- Bi-substituted SnO2 (P42/mnm, Sn-site dopant fraction x = 6.25%, N_Bi = 1.7×10²¹ cm⁻³), periodic charge-neutral doping, pristine r2SCAN lattice constants, SOC not included: HSE06 on r2SCAN geometries (remark: not checked against measurements; one dopant per cell can't show mixed charge states) host-band free-carrier density normalised to the dopant density 0.00
- reaction Ni(PF3)4* → Ni(PF3)3* + PF3* on Al/Ni-terminated NiAl(110) precovered with 4.9 Al(CH3) per nm², supercell area of 1.64 nm²: harmonic transition-state theory on rev-vdW-DF2 (remark: this method missed its lab check on clean surfaces' barriers; only an estimate, as no saddle converged) log₁₀ of the forward rate constant kf (s⁻¹) at 200 °C 4.2, log₁₀ of the forward rate constant kf (s⁻¹) at 300 °C 5.5, log₁₀ of the forward rate constant kf (s⁻¹) at 400 °C 6.5, log10 of the backward rate constant in site⁻¹ s⁻¹ at 300 °C and unit coverages -2.6
- amorphous GaZnO_x (Ga/Zn = 1/5), O atom (neighbours Zn at 1.89 Å (which has 3 O), Zn at 1.98 Å (4 O), Zn at 2.06 Å (4 O), Zn at 2.17 Å (3 O); 3.3 Å from the defect) at an O vacancy holding one H (charge -1; as H on metal; the missing O was bonded to 4 Zn; nearest metals Zn at 1.7 Å, Zn at 2.1 Å, Zn at 2.2 Å, Zn at 2.7 Å and Ga at 3.1 Å): HSE06 ΔSCF on r2SCAN geometries (remark: not checked against measurements; a learned potential made the glass; it may ionize in a larger cell; metals trap two of the electrons, and in HSE06 such forms are almost never as stable as charge +1; without the cell's charged background, about 0.2 eV higher per unit of positive charge) O 1s XPS binding energy shift vs. the mean over O atoms in the defect-free film -0.65 eV
- c-Si, substitutional Sn adjacent to N at an interstitial site, charge 0, Cs symmetry, local vibrational mode: the 2nd highest of 3: HSE06 at r2SCAN's lattice ω_harm (64-site cell, 1 k-point) 794 cm-1
- [Ru(C5HF6O2)(H2O)4]²⁺ complex in water, octahedral, doublet, ligand bound by 2 carbonyl O; ligand, in any protonation state: hexafluoroacetylacetonate: ωB97M-V/SMD//B3LYP-D4 with no outer waters Ru IAO atomic charge 1.42 e, intrinsic atomic orbital charge on the hexafluoroacetylacetonate ligand -0.39 e, mean IAO partial charge on the H₂O ligands 0.24 e, IAO partial charge of the most positively charged hydrogen atom 0.458 e, Ru spin population 0.91
- NEt3 adsorbed on Si0.5Ge0.5(100)-(2×1), with one H on each dimer atom, molecular adsorption, coverage 0.82 nm⁻²: ωB97M-V//r2SCAN+rVV10 (remark: not checked against measurements; one random arrangement of the alloy) adsorbate binding energy Eb (more negative = stronger binding) -0.48 eV
- gaseous ReOF5, name: pentafluorooxorhenium: ωB97X-D3(BJ) q_Hirshfeld(Re) 0.98 e, q_Hirshfeld(O) -0.17 e, lowest Hirshfeld partial charge on any F atom -0.23 e, Hirshfeld charge of the most positive fluorine atom -0.14 e
- loss of neutral TiCl3 on electron ionization of gaseous TiCl3(NSi2H6) to leave a rearranged NSi2H6⁺ cation and 2 free electrons: r2SCAN-D4//ωB97X-D3(BJ) (remark: not checked against measurements) thermochemical reaction threshold ΔE(0 K) 9.84 eV
- SrTiO3 in Pm-3m, cubic perovskite structure, in tension along [110], other stresses relaxed: DFT-r2SCAN (remark: in r2SCAN the structure is unstable, or nearly so, even before it's strained; run without spin, though a magnetic state lies lower at the highest stress) Sr-O bond length (most elongated bond of this type) under a tensile strain of 12.5% 3.108 Å, Sr-O bond length (most elongated bond of this type) under a tensile strain of 15% 3.177 Å, Sr-O bond length (most elongated bond of this type) under a tensile strain of 17.5% 3.246 Å, Sr-O bond length (most elongated bond of this type) under a tensile strain of 20% 3.315 Å, Sr-O bond length (most elongated bond of this type) under a tensile strain of 22.5% 3.384 Å, Sr-O bond length (most elongated bond of this type) under a tensile strain of 25% 3.453 Å
- GaCl3 on hydroxyl-covered wurtzite ZnO(0001), bridging OH density 5.6 nm⁻², coverage 0.92 per nm², reacted: split into GaCl2 (on O and Zn) and Cl (on Zn), 1 Ga-Cl bond opened: HSE06-D3//r2SCAN+rVV10 (remark: not checked against measurements; the slab has an unscreened polarization field; counts from the monomer, though the vapour can be largely dimers; other products may be lower) adsorption energy of the reacted state relative to the gas-phase molecule (negative if exothermic) -4.36 eV
- decomposition of surface-bound CH3C(CH2)C(CH3)CH2O to surface-bound CH3C(CH2)C(CH3)CHO and hydrogen adatom on Ru(10-15): rev-vdW-DF2 (remark: this method missed its lab check) intrinsic activation energy of the surface step, from the adsorbed reactant 0.73 eV
- isolated neutral H–Ca atom pair, different orbitals for different spins, lowest state found: scalar-relativistic r2SCAN 2M_S at R = 0.9 Å 1, 2M_S at R = 1 Å 1, 2M_S at R = 1.1 Å 1, 2M_S at R = 1.2 Å 1, 2M_S at R = 1.3 Å 1, 2M_S at R = 1.4 Å 1
- In2O3 with an amorphous structure, H atom (of a hydroxyl; nearest O at 0.970 and 2.40 Å; its O has In at 2.18 Å (which has 6 O), In at 2.18 Å (5 O), In at 2.57 Å (6 O)) at interstitial H (charge +1; as a hydroxyl; nearest metals In at 2.6 Å, In at 2.6 Å, In at 2.8 Å, In at 2.8 Å and In at 3.5 Å): HSE06 on r2SCAN geometries (remark: such values missed their lab check, which had only other elements; a learned potential made the glass) C_Q(²H) 0.294 MHz, EFG asymmetry parameter η 0.05
- melt-quenched amorphous InGaZnO4 (quench rate 270 K/ps), O atom (neighbours Ga at 1.82 Å (which has 4 O), Zn at 1.92 Å (4 O), In at 2.06 Å (6 O); 2.37 Å from the defect) at interstitial H (charge 0; as H on metal; nearest metals Zn at 1.7 Å, Ga at 2.4 Å, Zn at 2.5 Å, Ga at 2.8 Å and In at 3.0 Å): DFT-r2SCAN (remark: a learned potential made the glass; the structure isn't a minimum in HSE06; this form is never the stable one in HSE06) A_iso(¹⁷O) -33.4 MHz, smallest-magnitude principal component of the oxygen-17 hyperfine interaction -6.7 MHz, ¹⁷O hyperfine coupling Ayy (intermediate-magnitude principal value) -6.8 MHz, largest-magnitude principal value of the ¹⁷O hyperfine tensor -86.6 MHz
- α-cristobalite SiO2(101) with 4.9 single silanols per nm², etch step (*NH)(*O)2SiF + CH3F(g) → (*NH)(*O)SiF2 + *OCH3 (CH3F breaking the Si-O back bond; NH in place of one of the site's O neighbours), 1.63 nm² cell: r2SCAN+rVV10 (remark: charges from the smooth valence density) transition-state Bader charge q of the reacting oxygen atom -1.52 e, transition-state Bader charge q of the reacting silicon atom 3.24 e, transition-state Bader charge q of the reacting carbon atom -0.03 e, transition-state Bader charge q of the reacting fluorine atom -0.80 e
- adlayer of NiCp on Ni(111), supercell area of 1.32 nm²: rev-vdW-DF2 work function of the adsorbate-covered surface at 0.8 per nm² 4.76 eV, average QTAIM (Bader) charge per adsorbate at 0.8 nm⁻² 0.19 e, work function of the adsorbate-covered surface at 1.5 per nm² 4.18 eV, average QTAIM (Bader) charge per adsorbate at 1.5 nm⁻² -0.12 e, work function of the adsorbate-covered surface at 3.0 per nm² 4.01 eV, average QTAIM (Bader) charge per adsorbate at 3.0 nm⁻² -0.15 e
- SiI4 adsorbed on Mo/Si-terminated tetragonal MoSi2(110): rev-vdW-DF2 shortest I-Mo distance (adsorbate I, surface Mo) 2.82 Å, nearest-neighbor distance from adsorbate Si to surface Si 2.62 Å, longest I–Si bond in the adsorbed species 2.74 Å
- hcp Ti, V_Ti-mediated Ge_Ti diffusion, path: the lowest for long-range travel within one plane: RPBE (remark: a rival form or path lies close; the same calculation in PBEsol missed its lab check) migration volume (positive if pressure raises the barrier) 3.4 Å^3, strain derivative of the migration barrier for biaxial strain in the (001) plane (tensile positive) -74 meV/%, minimum strain derivative of the migration barrier over orientations, uniaxial stress along [100] (tensile strain positive) -56 meV/%, highest change in migration barrier per unit tensile strain over all orientations, uniaxial stress along [100] 45 meV/%
- reaction Al(N(CH3)2)(iPr-amd)* → Al(N(CH3)2)* + iPr-amd* on Al-terminated θ-CuAl2(001), iPr-amd: N,N'-diisopropylacetamidinate: harmonic transition-state theory on rev-vdW-DF2 (remark: this method missed its lab check on barriers; the surface itself rearranges; only an estimate, as no saddle converged) log₁₀ of the forward rate constant kf (s⁻¹) at 200 °C -1.0, log₁₀ of the forward rate constant kf (s⁻¹) at 300 °C 1.2, log₁₀ of the forward rate constant kf (s⁻¹) at 400 °C 2.8, log10 of the backward rate constant in site⁻¹ s⁻¹ at 300 °C and unit coverages 3.0
- clean (0001)-oriented α-Al2O3 surface, surface Al atom (bonded to 3 O, and to Ru of the adsorbate; 0.5 Å above the adsorbate-free surface's top heavy atom) beside intact adsorbed RuCp2, adsorption density 0.73 nm⁻²: r2SCAN on r2SCAN+rVV10 geometries ground-state q_Bader(Al) 2.41 e, Q_Bader of Al (final state, incl. core-hole charge) 2.46 e
- the gas-phase dissociation MgCl(NEt2)⁺ → Mg(NEt2) + Cl⁺: ωB97M-V//ωB97X-D3(BJ) (remark: not checked against measurements) dissociation energy (T = 0 K) 10.61 eV
- 4H-SiC, B-for-C substitution adjacent to a N-for-C substitution, 4H polytype, charge +1, spin 1/2, on the hexagonal site of C and the quasi-cubic site of C, about C1 symmetry, nucleus: C with 4 Si at 1.89 to 1.91 Å, 3.07 Å from the atom with the most spin: r2SCAN on HSE06 geometries (remark: in a test radical the isotropic part was over 25% off the all-electron value) ¹³C Fermi contact term a 22.1 MHz, ¹³C anisotropic hyperfine parameter b (A∥ = a + 2b) 10.9 MHz
- clean Si0.25Ge0.75(001)-2×1, band of the Si-Si stretch of SiH bonded to two Cl and Si (mixed with the motion of the slab's own bonds; symmetric Si-Cl stretch of Cl bonded to Si; one mode per cell) at the reacting site after the step SiH2Cl2(g) → SiHCl2* + H* (at the two atoms of one dimer (bare Si and bare Si)), 2.5 nm² cell: DFT-PBEsol (remark: not checked against measurements; the product may have lower forms) surface-normal component of the infrared intensity per cell 4.5 km/mol
- tetragonal Pd5CdSe in P4/mmm, r2SCAN-optimized geometry: r2SCAN with spin–orbit coupling specific Sharvin conductance, (001) plane 0.287 ×10¹⁵ S/m², specific Sharvin conductance, (100) plane 0.288 ×10¹⁵ S/m², specific Sharvin conductance, (110) plane 0.292 ×10¹⁵ S/m², specific Sharvin conductance, (101) plane 0.306 ×10¹⁵ S/m², specific Sharvin conductance, (111) plane 0.297 ×10¹⁵ S/m²